Simulation summary

crystal; symmetry; system; theory; bulk modulus [GPa]
Sr4Sb2S; I4/mmm, No. 139; -; PBEsol; 36
Ta4W5; P-3m1, No. 164; -; HSE06; 266
AuPb; P63/mmc, No. 194; on the lattice of AuSn; HSE06; 111
RuIn2; P4/mmm, No. 123; -; PBEsol; 118
Ta3Mn8Mg; P3m1; -; MACE-MPA-0 (machine-learned potential); 189
Ta4Mo2C3; P3m1; on the lattice of Ta4Cr2C3; PBEsol; 367
Ti2Co3NiSi4; C222, No. 21; -; r2SCAN; 192
NbMo5W3; Imm2, No. 44; -; PET-OMat-S (machine-learned potential); 255